Computed values

Formula & Symmetry & Case & Method & Remark & Result & experiment \\
\hline
monoclinic BrCl2HfI & Pc & - & HSE06+D3 & - & volume 34.7 Å³/atom & - \\
orthorhombic Cu2In3TiZr2 & Amm2 & - & PET-OMat-S (machine-learned potential) & without LO-TO splitting & top optical phonon 213 cm-1 & - \\
ZrIn3 & I4/mmm & +2.4% biaxial strain in the (001) plane, other dimensions held & DFT-HSE06 & - & computed band gap 0.00 eV & - \\
rhombohedral BiCaO6SbTi & R3 & - & DFT-HSE06 & - & computed band gap 3.79 eV & - \\
orthorhombic H2HfSe & Pmn21 & under uniaxial strain of -1% in the [100] direction & r²SCAN+SOC & - & computed band gap 0.39 eV & - \\
layered LiMoO2 & R-3m & at 2 GPa & DFT-HSE06 & - & lowest optical phonon at the zone centre (negative if imaginary) 267.5 cm⁻¹ & - \\
tetragonal AlBaCuSi2 & I-4m2 & under uniaxial strain of +1.6% in the [001] direction & SevenNet-l3i5 (machine-learned potential) & - & lowest optical phonon at the zone centre (negative if imaginary) 58.92 cm⁻¹ & - \\
cubic GeMg2S4 & Fd-3m & - & DFT-PBEsol & - & volume 19.4 Å³/atom & - \\
orthorhombic BCV2 & Amm2 & at the lattice parameters of Ti2BC & N12 & - & density of states within about 0.2 eV of the Fermi level 0.631 states/eV per atom; mean Fermi velocity 3.299 10⁵ m/s & - \\
WC-type CMo & - & +2% biaxial strain parallel to (0001), zero out-of-plane strain & TM & - & computed band gap 0.00 eV & unstrained CMo (NaCl type, Fm-3m): band gap = 0 eV (a metal, no gap) \\
AlB3PAs3 & Pm & - & DFT-HSE06 & - & computed smallest direct gap 0.868 eV & - \\
monoclinic AgCs2LiO4Th & Cm & - & DFT-r2SCAN & - & energy of formation -2.15 eV/atom & - \\
orthorhombic Al2GaMo3Sb3 & Fmm2 & - & DFT (LDA) & doubtful: it includes the strain energy of another functional's geometry & energy of mixing from MoAlSb and MoGaSb in the I4mm structure 1.604 meV/atom & - \\
alpha-ThSi2-type Ge2La & - & under uniaxial strain of +0.5% in the [001] direction & DFT-HSE06 & - & computed band gap 0.00 eV & unstrained Ge2La (ThSi2 type (tI12), I41/amd): band gap = 0 eV (a metal, no gap) \\
tetragonal CdMgS2 & P4/mmm & - & PBEsol+SOC & - & energy of formation -0.99 eV/atom & - \\
tetragonal As5GaIn4 & I-4 & - & DFT-PBEsol & - & lowest optical phonon at the zone centre (negative if imaginary) 60.11 cm⁻¹ & - \\